First-principles data

crystal, symmetry, case, method, result
Sc₄Co₂NiZn, R3̄m, -, r2SCAN, "near-Fermi-level density of states (DOS, window half-width ≈ 0.2 eV) 0.661 states/eV per atom; Voigt–Reuss–Hill shear modulus 49.88 GPa; Hill Young's modulus EH 130.4 GPa; elastic constant C11 178.9 GPa; elastic constant C12 82.28 GPa; elastic constant C13 76.52 GPa"
RuAu7, Fm-3m, on the lattice of RuIr7, LDA (VWN), "near-Fermi-level density of states (DOS, window half-width ≈ 0.2 eV) 0.660 states/eV per atom; largest single-site spin moment (m_max) 0.000 Bohr magnetons"